PBE+D3(BJ) run on Sr₂CuO₂Br₂ (I4/mmm) finished: electronic density of states near the Fermi level (within about 0.2 eV) = 0.131 states/eV per atom
PBEsol run on PdNiSi (F-43m) finished: electronic density of states near the Fermi level (within about 0.2 eV) = 0.580 states/eV per atom, average electron speed at the Fermi level = 6.978 10⁵ m/s, single-crystal elastic constant C11 = 193.2 GPa, single-crystal elastic constant C12 = 164.8 GPa, single-crystal elastic constant C44 = -7.09 GPa
PBE run on TaReS₂Te₂ (P-6m2) finished: electronic density of states near the Fermi level (within about 0.2 eV) = 1.039 states/eV per atom
PBEsol run on SnTiMoTe6 (Cm) (remark: doubtful) finished: electronic density of states near the Fermi level (within about 0.2 eV) = 0.500 states/eV per atom